Calculated properties

| Compound | Space group | System | Method | Remark | Result |
|---|---|---|---|---|---|
| ordered Ga$_{0.875}$Al$_{0.125}$P | F$\bar{4}$3m | C-on-P substitution (CP), 16e (0.38, 0.38, 0.38) | r²SCAN with HSE06 band edges | - | E(1-/0) - E$_{VBM}$ 0.07 eV; E$_{CBM}$ - E(1-/0) 2.20 eV |
| Ca4NiO6 | R-3c | (11-20) surface, ending in 2 Ca over 2 O | r²SCAN+U | - | occupied surface-state level above the bulk VBM 0.19 eV; direction-averaged surface stress (tensile positive) 0.8 N/m |
| Sr$_{3}$Si$_{2}$As$_{4}$ | C2/c | S-on-As substitution (SAs), 8f (0.24, 0.43, 0.25), growth conditions giving the lowest defect formation energy | r²SCAN+rVV10 with HSE06 band edges | - | defect formation energy of the +1 charge state for E$_{F}$ at the valence band edge -0.11 eV; defect formation energy of the 0 charge state for E$_{F}$ at the valence band edge 1.36 eV; defect formation energy of the -1 charge state for E$_{F}$ at the valence band edge 3.13 eV |
| BaTe$_{2}$O$_{6}$ | Cmcm | Cl-on-O substitution (ClO), 4c lattice site at (0, 0.73, 0.25) in reduced coordinates | HSE06 | - | E(1-/1+) - E$_{VBM}$ 2.59 eV; E$_{CBM}$ - E(1-/1+) 0.74 eV |
| andalusite (Al$_{2}$SiO$_{5}$) | - | Ti-on-Al substitution (TiAl), 4e (0, 0, 0.24) | HSE06 | - | E(0/1+) - E$_{VBM}$ 3.50 eV; E$_{CBM}$ - E(0/1+) 3.32 eV; E(1-/0) - E$_{VBM}$ 5.88 eV; E$_{CBM}$ - E(1-/0) 0.95 eV |
| BaNb$_{8}$O$_{14}$ | Pbam | (110)-oriented surface, Ba$_{2}$O$_{2}$-terminated, with Nb beneath, from the bulk band edges | r2SCAN | - | electron affinity (EA) 2.54 eV |
| orthorhombic CaSnO$_{3}$ | - | Ca monovacancy (VCa) | HSE06 | further charges may be stable | E(2-/2+) - E$_{VBM}$ 1.42 eV; E$_{CBM}$ - E(2-/2+) 2.76 eV |
| RbIO4 | I41/a | interstitial H | r²SCAN with HSE06 band edges | - | zero-phonon line (ZPL) for hole capture at q = 0 2.80 eV; relaxation energy for hole capture in charge state 0 1.72 eV; average vibrational quantum for hole capture by a center of charge 0 32 meV; Huang–Rhys factor S (lower bound, hole capture, q = 0) 53.7; classical energy barrier for hole capture by multiphonon emission at charge 0 0.17 eV; PL band maximum ħω_max for radiative capture of a VBM hole in charge state 0 1.08 eV |
| marcasite FeS2 | Pnnm | (010) surface, ending in S over Fe | r2SCAN | - | Δz of surface S (positive away from the slab center) 0.01 Å |
| SrGa$_{2}$O$_{4}$ | Ama2 | (010)-oriented surface, Ga$_{2}$O$_{2}$-terminated, with O beneath, from the bulk band edges | r2SCAN | - | valence band maximum below the vacuum level 7.29 eV |
| TaNb$_{2}$B$_{6}$ | P6/mmm | (0001)-oriented surface, Nb-terminated, with 2 B and Nb beneath | r2SCAN | - | WF 4.50 eV |
| RbCu$_{2}$VS$_{4}$ | Ama2 | native S interstitial ($\mathrm{S_{i}}$) | r²SCAN with HSE06 band edges | - | number of unpaired electrons (q = +1) 1; number of unpaired electrons (q = 0) 0.00; number of unpaired electrons (q = -1) 1 |
| inverse perovskite Ba$_{3}$GeO | Pnma | interstitial Ba diffusion, ion charge: 2, path: the easiest that leads in all three directions | r²SCAN+rVV10 on a learned potential's paths | - | 3D migration barrier 0.10 eV |
| NiPdS$_{4}$ | C2/c | - | r²SCAN+rVV10 | - | layer thickness between outermost atomic planes 1.38 Å; stacking period per layer in the parent crystal 3.63 Å; min. interlayer contact length 3.18 Å |
| rutile (TiO$_{2}$) | - | Pt-on-Ti substitution (PtTi) | HSE06 | - | E(2-/1-) - E$_{VBM}$ 3.13 eV; E$_{CBM}$ - E(2-/1-) 0.28 eV |
| TlBF$_{4}$ | Pnma | (100)-oriented surface, terminated by F (out of BF$_{3}$), with BF$_{2}$ (out of BF$_{3}$), TlF, TlF, BF$_{3}$, BF$_{3}$ and TlF beneath, from the bulk band edges | HSE06 | - | electron affinity (EA) 2.50 eV |
| FeVSe$_{2}$ | P2$_{1}$/c | - | r²SCAN+rVV10 | - | E$_{exf}$ 20.3 meV/Å²; E$_{exf}$ 61 meV atom⁻¹; ionisation energy I of the free-standing layer 5.07 eV; monolayer electron affinity χ 4.84 eV; M$_{tot}$ (monolayer) 1 μB per formula unit |
| Ca$_{2}$Pd$_{2}$Ga | C2/c | (001)-oriented surface, Ga-terminated, with Ca beneath and, on the other side, Ca-terminated, with 2 Pd beneath | r2SCAN | - | γ$_{avg}$ 1.10 J/m^2; mean direction-averaged surface stress (tensile positive) 1.1 N/m |
| TlYBr4 | C2/m | - | r²SCAN+rVV10 | - | layer thickness between outermost atomic planes 3.22 Å; stacking period per layer in the parent crystal 5.97 Å; min. interlayer contact length 3.71 Å |
| K2CuF4 | Cmce | (110) surface, ending in F over KF, from the bulk band edges | r2SCAN | - | electron affinity (EA) 3.95 eV |
| MgCrO$_{4}$ | Cmcm | small hole polaron | r2SCAN | - | E$_{ST}$ 0.25 eV; height of the level above the top of the valence band 0.78 eV; lattice deformation energy 0.53 eV; migration barrier 0.12 eV |
| double perovskite Ba$_{2}$InNbO$_{6}$ | - | (110)-oriented surface, terminated by 2 O, with Ba$_{2}$InNbO$_{2}$ beneath | r2SCAN | - | Δz of surface O (positive away from the slab center) -0.13 Å |
| Li$_{8}$Ta$_{2}$O$_{9}$ | P$\bar{1}$ | native Li interstitial ($\mathrm{Li_{i}}$) | r²SCAN with HSE06 band edges | further charges may be stable | number of unpaired electrons (q = +1) 0.00; number of unpaired electrons (q = 0) 1 |
| Ca2RhCu3 | R-3m | dilute Sc solute | r2SCAN | it replaces Ca; with a chemical potential of -0.38 eV for the replaced atom | enthalpy of dissolution of the solute from its elemental form -0.73 eV |